DFT results

Formula	Symmetry	Theory	Remark	Result
ordered SnZr0.5Ti0.5O3	R3m	PBEsol	-	harmonic average of the effective mass of holes over crystal directions 0.680 m0; E − E(Pmm2) -14.73 meV atom⁻¹
ordered In0.5Ga0.5AlO3	Cm	PBE	doubtful	harmonic average of the effective mass of holes over crystal directions 3.617 m0
RbAu3Se2	P-3m1	LDA+SOC	-	harmonic average of the effective mass of holes over crystal directions 0.361 m0
Zn4SnSiO8	I-4	PBEsol	doubtful	harmonic average of the effective mass of holes over crystal directions 3.545 m0
ScGaGeSiO7	P1	r²SCAN+D3(BJ)-ATM	-	harmonic average of the effective mass of holes over crystal directions 2.990 m0
cubic perovskite YAlO3	Pm-3m	PBEsol+D3(BJ)-ATM	-	harmonic average of the effective mass of holes over crystal directions 0.722 m0; Hill shear modulus 153.9 GPa; VRH-averaged elastic modulus E 374.9 GPa; E − E(R-3c) 100.1 meV atom⁻¹; ν (Hill average) 0.218
K2Na2OI2	I4/mmm	r²SCAN	doubtful	harmonic average of the effective mass of holes over crystal directions 1.684 m0
Cs2KAsI6	Fm-3m	PBE	doubtful	harmonic average of the effective mass of holes over crystal directions 1.261 m0